Simulation summary

Within transition-state theory on HSE06-D3(BJ)//r2SCAN+rVV10 (no better than guessing on published processes), the initial uptake of SiH3Cl with no inhibitor on Si(100)-(2×1):Cl with one Cl per dimer atom versus amorphous SiO2 with 4.1 OH nm⁻² (at 10 Pa precursor) (remark: r2SCAN+rVV10 missed its lab check on sticking probabilities; first steps on ideal surfaces, not a film's selectivity; one patch of a glass that a learned potential made; the limits are for a further step that takes 1 s or no time; the slab has a lower form; this approach missed its lab check on selectivity) is found to have a lower limit on log10 of the uptake rate on Cl-terminated Si normalized to that on SiO2 at 400 °C of -20.7, a lower limit on log10 of the uptake rate on Cl-terminated Si normalized to that on SiO2 at 500 °C of -19.8, a lower limit on log10 of the uptake rate on Cl-terminated Si normalized to that on SiO2 at 600 °C of -19.0, an upper limit at 400 °C of log10(uptake rate on Cl-terminated Si / uptake rate on SiO2) of -5.1, an upper limit at 500 °C of log10(uptake rate on Cl-terminated Si / uptake rate on SiO2) of -4.4 and an upper limit at 600 °C of log10(uptake rate on Cl-terminated Si / uptake rate on SiO2) of -3.9.